r2SCAN gives the (110) surface of Ba3In2O5ClF [I4mm] an E_surf of 0.90 J/m^2.
r2SCAN predicts that the (1 0 2) V(SH)S surface [P21/m, #11] has an E_surf of 0.19 J/m^2.